Computed values

When holes in calcium metaborate(I) is calculated with r2SCAN + SOC, the thermoelectric power at room temperature and a carrier density of 1e+18 cm⁻³ is 678 uV/K, the thermoelectric power at room temperature and a carrier density of 1e+19 cm⁻³ is 480 uV/K, the thermoelectric power at room temperature and a carrier density of 1e+20 cm⁻³ is 285 uV/K and the thermoelectric power at room temperature and a carrier density of 1e+21 cm⁻³ is 113 uV/K. We ran HSE06 on manganese iron rhenium oxide (Mn2FeReO6) (space group P2_1/c) and found that its optical dielectric constant is 8.26, its refractive index n is 2.87, its Δn is 0.418, its below-bandgap Fresnel reflectance is 0.234 and its α_el is 18.2 Å³ per formula unit. We ran r2SCAN + SOC on electrons in barium hafnium oxide (Ba2HfO4) (space group I4/mmm) and found that its maximum power factor per unit relaxation time (PF/τ) at room temperature is 7.0 ×10¹⁰ W/(m K² s), its maximum power factor per unit relaxation time (PF/τ) at 600 K is 26 ×10¹⁰ W/(m K² s) and its maximum power factor per unit relaxation time (PF/τ) at 900 K is 48 ×10¹⁰ W/(m K² s). When ordered CaSe0.8S0.2 (space group Immm) is calculated with r2SCAN+rVV10, the one-dimensional r.m.s. amplitude of vibration of calcium atoms at 298 K is 0.093 Å, the one-dimensional r.m.s. amplitude of vibration of selenium atoms at 298 K is 0.087 Å and the one-dimensional r.m.s. amplitude of vibration of sulfur atoms at 298 K is 0.090 Å. We ran r2SCAN+rVV10 on PrTeCl (space group P4/nmm) and found that its vibrational free energy at 50 K is 24 meV per atom, its vibrational free energy at 100 K is 19 meV per atom, its vibrational free energy at 200 K is -5 meV per atom, its vibrational free energy at 298 K is -40 meV per atom, its vibrational free energy at 600 K is -192 meV per atom and its vibrational free energy at 1000 K is -453 meV per atom. We ran r²SCAN on aluminium selenite (space group P6_3/m) and found that its volume is 13.2 Å³/atom. We ran HSE06 on La3YS6 (space group R-3) and found that its optical dielectric constant is 5.07, its refractive index n is 2.25, its Δn is 0.060, its below-bandgap Fresnel reflectance is 0.148 and its α_el is 39.5 Å³ per formula unit. We ran HSE06 + SOC on electrons in CuPN2 (space group I-42d) and found that its thermoelectric power at 600 K and a carrier density of 1e+18 cm⁻³ is -463 uV/K, its thermoelectric power at 600 K and a carrier density of 1e+19 cm⁻³ is -268 uV/K and its thermoelectric power at 600 K and a carrier density of 1e+20 cm⁻³ is -102 uV/K. When mercury thioindate (space group Fd-3m) is calculated with r²SCAN, the ω_max is 351 1/cm, the ⟨ω_ph⟩ is 179 1/cm, the Debye temperature θ_D from the average phonon frequency is 343 K, the width of the widest forbidden frequency range between phonon bands is 19 1/cm, the zero-point energy is 33.2 meV per atom and the c_v at 298 K is 0.290 kJ/(kg K). We ran r2SCAN+rVV10 on copper mercury aluminum selenide (CuHg2AlSe4) (space group I-4) and found that its ⟨ω_ph⟩ is 145 1/cm, its Debye temperature θ_D from the average phonon frequency is 277 K, its width of the widest forbidden frequency range between phonon bands is 128 1/cm, its zero-point energy is 26.9 meV per atom and its c_v at 298 K is 0.234 kJ/(kg K). When holes in iridium tribromide (space group C2/m) is calculated with HSE06 + SOC, the thermoelectric power at 900 K and a carrier density of 1e+18 cm⁻³ is 797 uV/K, the thermoelectric power at 900 K and a carrier density of 1e+19 cm⁻³ is 598 uV/K, the thermoelectric power at 900 K and a carrier density of 1e+20 cm⁻³ is 400 uV/K and the thermoelectric power at 900 K and a carrier density of 1e+21 cm⁻³ is 200 uV/K. When γ-YPS (space group P2_1/c) is calculated with r²SCAN, the mean force-constant self-term for Y is 246 N/m, the mean force-constant self-term for Si is 726 N/m and the mean force-constant self-term for O is 300 N/m. We ran r²SCAN on ordered Cd0.25Zn0.75O (space group Pmn2_1) (at 300 K) and found that its cubic anharmonic force as a percentage of the harmonic force at classical thermal displacements is 22, its 4ph percentage of the scattering rate of heat-carrying modes is 11 and its tunnelling contribution as a percentage of thermal conductivity is 2. We ran r²SCAN on dirhodium trioxide (space group Pbcn) and found that its dimensionless Fröhlich coupling strength for electrons is 0.161, its electron polaron binding energy is 8.4 meV, its polaron mass for electrons is 1.3 m_0, its hole Fröhlich parameter α_h is 0.222, its stabilisation energy of the hole polaron is 11 meV and its polaron-renormalised hole mass is 2.5 m_0. We ran r²SCAN on ruthenium iridium fluoride (RuIrF6) (space group P312) and found that its vibrational free energy at 50 K is 59 meV per atom, its vibrational free energy at 100 K is 57 meV per atom, its vibrational free energy at 200 K is 47 meV per atom, its vibrational free energy at 298 K is 28 meV per atom, its vibrational free energy at 600 K is -65 meV per atom and its vibrational free energy at 1000 K is -246 meV per atom. When the Zr 3d core level of zirconium tin telluride (ZrSnTe) (space group P4/nmm) (reference: zirconium, in space group 194) is calculated with r²SCAN, the Fermi-referenced E_B is 180.11 eV, the BE shift is 1.31 eV, the core-level binding energy shift due to initial-state effects is 1.41 eV and the screening contribution to the core-level shift is -0.10 eV. When strontium cobalt ruthenium oxide (Sr3CoRuO6) (space group C2/c) is calculated with r2SCAN+U and HSE06, the highest polar longitudinal optical phonon frequency is 667 1/cm. We ran r2SCAN+rVV10 on BaMg2Se3 (space group Immm) (at 600 K) and found that its cutoff frequency for 50% of the phonon heat transport in 100 nm grains is 73 1/cm and its cutoff frequency for 90% of the phonon heat transport in 100 nm grains is 206 1/cm. We ran r2SCAN + SOC on holes in Mg3(BO3)(OH)3 (space group P6_3/m) (remark: The holes are so heavy that they may hop rather than move in bands, which the calculation assumes) and found that its thermoelectric power at 900 K and a carrier density of 1e+18 cm⁻³ is 910 uV/K, its thermoelectric power at 900 K and a carrier density of 1e+19 cm⁻³ is 712 uV/K, its thermoelectric power at 900 K and a carrier density of 1e+20 cm⁻³ is 513 uV/K and its thermoelectric power at 900 K and a carrier density of 1e+21 cm⁻³ is 312 uV/K. We ran HSE06 + SOC on electrons in La2O2(O2) (space group C2/m) and found that its maximum power factor per unit relaxation time (PF/τ) for Seebeck magnitudes ≥ 100 μV/K at room temperature is 8.7 ×10¹⁰ W/(m K² s). We ran r²SCAN on lanthanum iridium fluoride (LaIrF7) (space group P2_1/c) and found that its vibrational free energy at 50 K is 49 meV per atom, its vibrational free energy at 100 K is 46 meV per atom, its vibrational free energy at 200 K is 32 meV per atom, its vibrational free energy at 298 K is 8 meV per atom, its vibrational free energy at 600 K is -104 meV per atom and its vibrational free energy at 1000 K is -310 meV per atom. When nickel rhodium phosphide (NiRhP) (space group P4/nmm) is calculated with r²SCAN, the phonon energy at which the cumulative resistivity at 77 K reaches 50% of its total is 12 meV. When barium copper vanadium oxide (BaCuV2O7) (space group Pnma) is calculated with r²SCAN (remark: without LO-TO splitting), the maximum zone-center phonon frequency (no LO-TO splitting) is 1056 1/cm. We ran r2SCAN+rVV10 on strontium cadmium arsenide (Sr2CdAs2) (space group Cmc2_1) (remark: without LO-TO splitting) and found that its maximum zone-center phonon frequency (no LO-TO splitting) is 183 1/cm.